DFT results

In8Sb3PAs4 in R3m
functional: PET-OMAD-S (machine-learned potential)
energy relative to the composition-weighted average of In₂PAs and In₂SbAs in their R3m forms: 8.401 meV atom⁻¹